ordered Cd0.5Mg0.5Se in R3m / PET-OMAD-S (machine-learned potential) / K0 49 GPa
MoRu2Al in Fm-3m / LDA / K0 279 GPa
CsCl-type RhIn / GGA-PBEsol / K0 175 GPa
ZrSiC2 in P3m1 / GGA-PBEsol / K0 165 GPa
rock-salt AgCl in Fm-3m / GGA-PBEsol / K0 57 GPa; vs measured: bulk modulus = 44.1 GPa
ScGaAlN3 in P3m1, on the lattice of ScInAlN3 / LDA / K0 163 GPa
Mg2AgAu in P4/mmm / GGA-PBEsol / K0 84 GPa
collapsed tetragonal CaFe2As2 / PET-OMAD-S (machine-learned potential) / K0 96 GPa